Formula & Space group & System & Theory & Remark & Result \\
\hline
ordered BaZr0.5Ti0.5O3 & P4/mmm, No. 123 & - & DFT (PBE) & - & E_f -3.2 eV/atom \\
ZrSi3O8 & C222, No. 21 & - & GW (G0W0@PBE) & - & computed lowest direct band-gap energy E_dir 6.765 eV \\
Ti5NbN6 & C2/m, No. 12 & biaxially strained by -1.5% in the (001) plane & DFT (PBEsol) & - & mean density of states in a window of roughly ±0.4 eV centred on E_F 0.404 states/eV per atom; strain energy E_s 8.781 meV/atom; average of the two in-plane principal stresses (tension taken as positive) -10.04 GPa \\
ordered In0.25Ga0.75Se0.75S0.25 & P3m1, No. 156 & biaxially strained by +2% in the (0001) plane & optB88-vdW & - & computed VBM–CBM gap 0.3 eV \\
BaFe2HfO6 & R3, No. 146 & - & DFT (PBEsol) & - & atomic volume 12 Å³/atom \\
ZnLa4HgSe8 & I-4 & +1% biaxial strain in the (001) plane & PBEsol+U & - & computed lowest direct band-gap energy E_dir 1.435 eV \\
BaTiO3 & Pm & +0.5% biaxial strain in the (001) plane & DFT (PBEsol) & doubtful & cell length a 3.988 Å; c-axis lattice parameter 4.042 Å; average nearest-neighbor distance ⟨d_NN⟩ 2.094 Å; distance from oxygen to the closest atom in its first coordination shell 1.844 Å; maximum distance from O to its first-shell neighbors 2.004 Å \\
Co4AlSi & P-6m2, No. 187 & - & SevenNet-0 (machine-learned potential) & - & shear modulus (VRH average) 61.19 GPa; Young's modulus (Voigt–Reuss–Hill average) 165.7 GPa; second-order elastic constant C11 290.1 GPa; second-order elastic constant C12 170.2 GPa; second-order elastic constant C13 92.58 GPa; second-order elastic constant C33 410.6 GPa \\
MnFe2Pd4Ni5 & Pmm2, No. 25 & biaxially strained by -1% in the (001) plane & DFT (r2SCAN) & - & magnetic moment per atom 1.3 μ_B/atom \\
PbSiC2 & P-4m2, No. 115 & - & HSE06@PBE & - & computed VBM–CBM gap 1.7 eV \\
ordered Hg0.25Zn0.75S & Pm, No. 6 & external pressure of 4.5 GPa & DFT (PBEsol) & doubtful & mean clamped-ion dielectric constant 6.811; n_∞ (orientational average) 2.610 \\
RuRhCo2 & P3m1, No. 156 & - & vdW-DF-cx & - & magnetic moment per atom 0.7 μ_B/atom \\
Li2CuSb & F-43m, No. 216 & biaxially strained by +2% in the (001) plane, cell otherwise fixed & PET-MAD-S 1.6+D3(BJ) (machine-learned potential) & - & strain energy E_s 4.325 meV/atom; average of the two in-plane principal stresses (tension taken as positive) 2.210 GPa \\
Ge3Hf3N8 & P-6 & - & DFT (PBE) & - & ρ_calc 6.797 g/cm^3; average nearest-neighbor distance ⟨d_NN⟩ 1.926 Å; cell length a 8.616 Å; c-axis lattice parameter 3.289 Å; average Hf-site bond length (4 nearest neighbors) 2.042 Å \\
Ba3HfSnO7 & I4mm, No. 107 & - & DFT (PBEsol) & - & average electron effective mass 0.51 m_0 \\
WP & P-6m2, No. 187 & external pressure of 10 GPa & DFT (PBE) & - & mean density of states in a window of roughly ±0.2 eV centred on E_F 0.367 states/eV per atom; mean Fermi speed 7.030 10⁵ m/s \\